DFT results

third transition state in the aqueous cleavage of the Si-H bond of Si(OSiH3)3-H (a cluster model of silicon's native oxide) by OH⁻, 3 further explicit waters, etchant at 1 mol/L, associative path; at this point: 2 H transfers; B3LYP-D4/C-PCM; d(Si–H) for the bond to the leaving group: 4.338 Å; abs(ν_imag): 1314 cm-1
gas-phase reaction Rh(acac) + SiH4 → RhH(SiH3)(acac), acac: acetylacetonate; ωB97X-D3(BJ); internuclear distance of the reacting Si–H bond in the second reactant: 1.48 Å; Mayer bond order of the reacting Si-H bond in the second reactant: 0.96; Hirshfeld charge on Si in the second reactant: 0.29 e
intermediate (IM) formed from SiH2Cl2 and SiH2 en route to the insertion product SiH3SiHCl2 in the gas phase, S = 0, old bonds retained and new bonds formed, not on the reaction path; ωB97X-D3(BJ); r(Si–H) of the scissile bond: 1.87 Å; Mayer bond order of the reaction's scissile Si–H bond: 0.28; Si–Si distance (bond formed in the reaction): 2.39 Å; Si–Si Mayer bond order (bond formed in the reaction): 0.68; separation of the silicon and hydrogen atoms between which the reaction forms a bond: 1.55 Å; Mayer bond order (MBO) of the Si–H bond created during the reaction: 0.67
aqueous Si(BH3⁻)(SiH3)(OH)-H, dash indicates the target bond, before onset of attack; B3LYP-D4/C-PCM (remark: continuum solvation is poor at so high a charge); d(Si–H) for the bond to the leaving group: 1.510 Å
gas-phase SiH2Cl2 activation by Rh(acac)(CO) via oxidative addition to form RhH(SiHCl2)(acac)(CO), acac: acetylacetonate; ωB97X-D3(BJ); internuclear distance R(Si-H) of the ruptured bond in the reaction product: 2.03 Å; BO_Mayer(Si–H) of the broken bond in the product: 0.22; length of the new rhodium–silicon bond in the reaction product: 2.23 Å; BO_Mayer(Rh–Si) of the new bond in the product: 1.01; length of the new rhodium–hydrogen bond in the reaction product: 1.56 Å; BO_Mayer(Rh–H) of the new bond in the product: 0.74
first transition state in the aqueous cleavage of the Si-H bond of Si(SiH3)(NH2)(OH)-H (a cluster model of silicon with nitrogen) by water, 3 further explicit waters, in pure water, associative path; at this point: Si-O forms and 2 H transfers; B3LYP-D4/C-PCM; d(Si–H) for the bond to the leaving group: 1.480 Å; abs(ν_imag): 485 cm-1; Si···O distance for the bond being formed: 2.177 Å; angle between the incoming and leaving groups at the reaction center: 85 degrees
second transition state in the aqueous cleavage of the Si-H bond of SiF3-H by HF, 3 further explicit waters, etchant at 1 mol/L, associative path; at this point: Si-O forms; B3LYP-D4/C-PCM; d(Si–H) for the bond to the leaving group: 1.467 Å; abs(ν_imag): 67 cm-1; Si···O distance for the bond being formed: 2.858 Å; angle between the incoming and leaving groups at the reaction center: 70 degrees
gaseous SiHCl3, name: trichlorosilane (TCS); ωB97X-D3(BJ); d(Si–H): 1.465 Å; distance from the silicon centre to a ligand chlorine atom: 2.027 Å; Cl–Si–Cl angle: 109 degrees; Cl-Si-H bond angle: 110 degrees
homogeneous gas reaction in which RhCl3 oxidatively adds SiH4 to afford RhH(SiH3)Cl3; ωB97X-D3(BJ) (remark: a ground state's spin is unsure; a species has a lower, rearranged form; the bond is only partly broken in the product); internuclear distance R(Si-H) of the ruptured bond in the reaction product: 1.88 Å; BO_Mayer(Si–H) of the broken bond in the product: 0.29; length of the new rhodium–silicon bond in the reaction product: 2.21 Å; BO_Mayer(Rh–Si) of the new bond in the product: 0.86; length of the new rhodium–hydrogen bond in the reaction product: 1.54 Å; BO_Mayer(Rh–H) of the new bond in the product: 0.64
gaseous SiH(OMe)2, name: hydridodimethoxosilicon; ωB97X-D3(BJ); distance from the silicon centre to a ligand hydrogen atom: 1.499 Å; distance from the Si centre to the nearest ligand O atom: 1.638 Å; max. central atom-ligand distance d(Si-O): 1.650 Å; narrowest H–Si–O angle: 106 degrees; widest H–Si–O angle: 110 degrees; O–Si–O angle: 108 degrees
gas-phase protonolysis TS for SiH2I2 + HCOOH → SiHI2OCHO + H2, reaction path with spin multiplicity 1; ωB97X-D3(BJ); length of the Si-H bond being cleaved: 1.65 Å; Mayer bond order (MBO) of the Si–H bond being broken: 0.50; length of the H-O bond being cleaved: 1.20 Å; Mayer bond order (MBO) of the H–O bond being broken: 0.46; incipient Si–O bond distance: 1.80 Å; Mayer bond order of the incipient Si···O bond: 0.84
gas-phase oxidative addition Rh(C2H4)Cp + SiH4 → RhH(C2H4)(SiH3)Cp; ωB97X-D3(BJ); internuclear distance R(Si-H) of the ruptured bond in the reaction product: 2.15 Å; BO_Mayer(Si–H) of the broken bond in the product: 0.21; length of the new rhodium–silicon bond in the reaction product: 2.29 Å; BO_Mayer(Rh–Si) of the new bond in the product: 0.84; length of the new rhodium–hydrogen bond in the reaction product: 1.55 Å; BO_Mayer(Rh–H) of the new bond in the product: 0.71